First-principles data

Q: What does MGGAC give for BeZn3Se4 [Pm] (+0.8% biaxial strain in the (010) plane)?
A: The theoretical bandgap energy is 3.14 eV.

Q: What does DFT-PBEsol give for Mo3W2Al [P4/mmm]?
A: The lowest zone-centre optic mode frequency (negative when imaginary) is 83.41 cm^-1, the ρ_ab (phonon-limited, 300 K) is 36.19 μΩ-cm, the 300 K lattice-scattering resistivity along c is 79.00 μΩ-cm, the dimensionless electron–phonon coupling λ_el-ph is 0.771 and the electronic MFP λ_e (T = 300 K) is 2.931 nm.

Task: estimate the DFT-PBEsol result for Fe2Pd [Fd-3m].
Answer: mean atomic volume 12.3 Å3/atom

Q: What does DFT (r2SCAN) give for ZnTiO3 [Cmc21] (+3% [010] uniaxial strain)?
A: The theoretical min. direct gap is 2.634 eV.
In the lab, unstrained ZnTiO3 (R-3) shows a band gap of 3.06 eV.